Simulation summary

1. CsGaS2-mC16, (001) slab, 8.3 Å thick film: HSE06@PBE electron affinity 2.4 eV